- aqueous [Cu(C3H10N2)(H2O)]⁺, distorted trigonal planar, singlet, ligand bound by 2 amine N; ligand, in any protonation state: 1,3-diaminopropane: B3LYP-D4/C-PCM with no outer waters Cu–N_amine bond distance 2.052 angstrom, Cu–OH2 bond length 2.045 angstrom